When a Si vacancy near the Si₄O₅N₂/Si(001) interface (0.6 Å into the Si from interface 2, at a site bonded to 2 O + 2 Si, Fermi level at the VBM of Si, against Si) is calculated with r2SCAN meta-GGA (remark: one site in one model; a nearby site is lower; a lower state of another sort isn't counted; the defect moves or rebonds away from this site; includes a wider rearrangement of the stack; its rebonding leaves an atom further out short of a bond; not checked against measurements), the E^f (q = -1) is 3.74 eV.
We ran r²SCAN+rVV10 on the band of the bend of CH bonded to two C and Ru (mixed with the C-C stretch of CH bonded to two C and Ru; the 4th highest in wavenumber of 6 such; 2 modes per cell) at the reacting site before the step O-Ru(C5H5)(CO)2* + H2O → O-Ru(OH)(CO)2* + CpH (earlier: RuCpEt(CO)2 binds at O-H and loses Et as C2H6) on hydroxylated α-cristobalite SiO₂(101) (single silanols, 4.9 OH/nm²) (supercell cross-section 1.6 nm²) (remark: not checked against measurements) and found that its IR intensity per cell with the field normal to the surface is 2.6 km/mol.